Simulation summary

r²SCAN+rVV10 gives a free-standing (101) film of 6 cation layers cut from tetragonal (P42/nmc) ZrO2 (indexed on a 3.6 × 3.6 × 5.2 Å cell, 1×2 cell, bare, doped with 2 La for Zr and 1 O vacancy per 91 Å² cell, dopants in the second cation layer) (remark: this method missed its lab check; the doped film is only metastable with the dopants in the middle) a ΔE_seg referenced to the film's central layers (negative if exothermic) of -0.717 eV per La.